monoclinic S3 Se1 Sn2 in Cm, at 6 GPa; PBE+D3(BJ) (remark: doubtful); hole mass (harmonic mean over directions): 0.672 m_e
monoclinic Hf1 Pt1 S4 in P2/m, ε_biax = +1.6% in the (001) plane, all other strains zero; PBE+D3(BJ); hole mass (harmonic mean over directions): 0.608 m_e; energy relative to the unstrained cell: 3.718 meV/atom; mean in-plane stress, positive in tension: 1.806 GPa
tetragonal Au1 Na1 O8 Re2 in I-4; DFT-PBE; hole mass (harmonic mean over directions): 4.236 m_e
monoclinic Ge1 N4 Sn2 in Pm; DFT-PBE (remark: doubtful: the gap is so narrow that the bands may be inverted); hole mass (harmonic mean over directions): 1.514 m_e
cubic O6 Pb2 Sn1 Ti1 in Fm-3m, at 4.5 GPa; DFT-r2SCAN; hole mass (harmonic mean over directions): 0.553 m_e
monoclinic Cu1 Ga1 O4 Si1 in Cc, (001) in-plane biaxial strain of -0.5%; DFT-PBE; hole mass (harmonic mean over directions): 3.631 m_e; energy relative to the unstrained cell: 0.279 meV/atom; mean in-plane stress, positive in tension: -0.773 GPa
orthorhombic Ga1 In1 S2 Te1 in Imm2; DFT (LDA) (remark: doubtful); hole mass (harmonic mean over directions): 1.785 m_e
monoclinic Bi1 Mn1 S3 in C2/m; rev-vdW-DF2 (remark: doubtful); hole mass (harmonic mean over directions): 0.745 m_e
cubic pyrochlore Y2Ge2O7, uniaxially strained by +1.2% along [111]; DFT-r2SCAN (remark: doubtful); hole mass (harmonic mean over directions): 1.606 m_e
monoclinic Ge1 Si1 in C2/c, at 2 GPa; MS2; hole mass (harmonic mean over directions): 0.197 m_e
tetragonal Cd1 Mg1 O4 Zn2 in P-42m; DFT-PBE; hole mass (harmonic mean over directions): 0.493 m_e
monoclinic Al3 N4 Sc1 in Cm, constrained to the GaAl3N4 lattice; SCAN (remark: doubtful); hole mass (harmonic mean over directions): 4.001 m_e
orthorhombic Ge1 Hf1 O8 Si2 in Imm2; DFT-PBE; hole mass (harmonic mean over directions): 1.616 m_e
monoclinic Mg1 N4 Si2 Zn1 in P21; GLLB-SC (remark: doubtful); hole mass (harmonic mean over directions): 1.506 m_e
hexagonal Lu2 N2 S2 Zr1 in P-6m2; DFT-PBE; hole mass (harmonic mean over directions): 0.258 m_e
rhombohedral Mg2 O6 Si1 Ti1 in R3; DFT-r2SCAN; hole mass (harmonic mean over directions): 1.657 m_e
15R-SiC in R3m, +2.4% biaxial strain in the (0001) plane, other dimensions held; GFN1-xTB (tight binding); hole mass (harmonic mean over directions): 0.765 m_e; energy relative to the unstrained cell: 20.14 meV/atom; mean in-plane stress, positive in tension: 11.31 GPa; vs measured: unstrained SiC (4H, P63mc): hole mass = 1 m_e (300 K)
tetragonal Ca1 O6 Pb1 Sn2 in P4/mmm; DFT-r2SCAN (remark: doubtful); hole mass (harmonic mean over directions): 1.545 m_e
monoclinic In1 O6 Sc3 in Cm, (010) in-plane biaxial strain of +3.6%; DFT-PBE (remark: doubtful); hole mass (harmonic mean over directions): 3.407 m_e
orthorhombic K1 La1 O6 Zr2 in Pmma, (001) in-plane biaxial strain of +1.5%; DFT-PBE (remark: doubtful); hole mass (harmonic mean over directions): 2.361 m_e
tetragonal Al1 As1 O4 in I-4, (001) in-plane biaxial strain of -1.6%; DFT-PBEsol (remark: doubtful); hole mass (harmonic mean over directions): 6.155 m_e
defect chalcopyrite CdGa2Se4; DFT-r2SCAN; hole mass (harmonic mean over directions): 0.363 m_e
rhombohedral Hg1 Pb1 S5 Zn3 in R3m; DFT-PBEsol; hole mass (harmonic mean over directions): 0.601 m_e
monoclinic Nb1 O5 V1 in Cm; DFT-PBE; hole mass (harmonic mean over directions): 2.191 m_e